Simulation summary

Hf2GaSb3 (P-4m2) / r²SCAN / density of states within about 0.4 eV of the Fermi energy: 0.352 states/eV per atom
Nb2Si3C5 (R3m), Ta dopant on a Nb site (site 2 of 2), 25% Ta-doped / GGA-PBEsol / lattice parameter a: 3.174 Å / unit cell dimension c: 40.63 Å / ⟨d_NN⟩ (dopant site, 4-fold coordination): 2.054 Å / relative variation of the volume per atom: 0.075 %